According to DFT-PBE, Mn6SnBi (No. 187) (-3% biaxial strain in the (11-20) plane) has a mean atomic volume of 13.9 Å³/atom.
At the DFT (LDA) level, CdScS2Cl (No. 10) shows a mean atomic volume of 21.2 Å³/atom.
At the PBE+D3(BJ) level, MoTaS3Se (No. 187) shows a mean atomic volume of 18.7 Å³/atom.
According to DFT-PBEsol, Fe2IrPt3Ni2 (Pmmm) has a mean atomic volume of 13.1 Å³/atom.
According to PET-OMat-S (machine-learned potential), W2Cr5N7 (P-6m2) has a mean atomic volume of 8.9 Å³/atom.
According to DFT-PBE, HfGeSi4N8 (Pm) has a mean atomic volume of 12.0 Å³/atom.
At the DFT-PBEsol level, Ti8N5 (No. 115) shows a mean atomic volume of 11.3 Å³/atom.
At the DFT-PBEsol level, Ba3HfTi2O9 (P4mm) shows a mean atomic volume of 13.3 Å³/atom.